Calculated properties

* NaIn2AcBr6 (space group R3): r2SCAN+rVV10 electron band mass 1.60 m₀
* Ta3Nb4Mo4 (space group C2/m): r²SCAN tantalum 5d occupation number per atom 3.9, barycentre of the filled part of the Ta 5d band referenced to the Fermi energy -1.91 eV, niobium 4d occupation number per atom 4.2, barycentre of the filled part of the Nb 4d band referenced to the Fermi energy -1.93 eV, molybdenum 4d occupation number per atom 5.2, barycentre of the filled part of the Mo 4d band referenced to the Fermi energy -2.08 eV
* FeRuSi2 (space group Pmma): r²SCAN ωp 3.77 eV, Fermi velocity vF (rms) 7.99 ×10⁵ m/s, resistivity–mean free path product (ρλ) 29.8 ×10⁻¹⁶ Ω m², ħω_p,min 3.33 eV, maximum plasma frequency 4.06 eV, resistivity × MFP along the best axis 26.7 ×10⁻¹⁶ Ω m²
* SrPd2Al3 (space group P6/mmm): r²SCAN avg. Bader vol. (Sr) 17.8 Å3, avg. Bader vol. (Pd) 27.8 Å3, avg. Bader vol. (Al) 13.1 Å3
* V2MoRu (space group Fm-3m): r²SCAN mean atomic volume 13.8 A^3/atom
* Ba2AlSn2 (space group Ibam): r²SCAN avg. Bader vol. (Ba) 32.7 Å3, avg. Bader vol. (Al) 15.9 Å3, avg. Bader vol. (Sn) 53.1 Å3
* Bi2CdO2Se2 (space group P42/nmc): r2SCAN shifted to the HSE06 gap computed excess of the optical onset over the energy gap 0.38 eV, direct absorption onset at α = 10 μm⁻¹ 2.86 eV, direct optical absorption coefficient α at λ = 589 nm 0.57 per μm, η_max of an ideal 0.5 μm thick solar cell (direct transitions only) 15.4 %
* ordered CeTa0.5Nb0.5N3 (space group P21/c): HSE computed energy band gap 1.04 eV
* Pd6CuSe2 (space group Fmmm): r²SCAN unscreened free-carrier plasma energy ħω_p 3.63 eV, minimum principal-axis bare plasma energy ħω_p,min 2.49 eV, lowest-energy plasmon 16.69 eV, −ε′/ε″ (633 nm) 0.28, total solar absorptance of an opaque surface 38 %, luminous transmittance T_lum for a 10 nm thin film 24 %
* 2H-VTe2: r2SCAN+rVV10 hyperbolic bandwidth 0.00 eV, average interband dielectric loss factor ε″ over the 800–2500 nm band 13
* Sr2CaAs2 (space group Ibam): r2SCAN+rVV10 electron DOS mass mde 0.25 m₀, effective conduction band density of states (300 K) 3.2e+18 cm^-3, energy distance from the lowest conduction band to the next 0.07 eV, hole effective mass 0.68 m₀, hole DOS mass mdh 1.0 m₀, Nv at 300 K 2.5e+19 cm^-3
* graftonite-type Mn3(PO4)2 (space group P21/c): r2SCAN+U electron DOS mass mde 0.30 m₀, effective conduction band density of states (300 K) 4.1e+18 cm^-3, energy of the next same-spin conduction band above the lowest conduction band 1.26 eV, absolute energy difference between the majority- and minority-spin conduction band edges 0.35 eV, hole effective mass 3.2 m₀, hole DOS mass mdh 4.5 m₀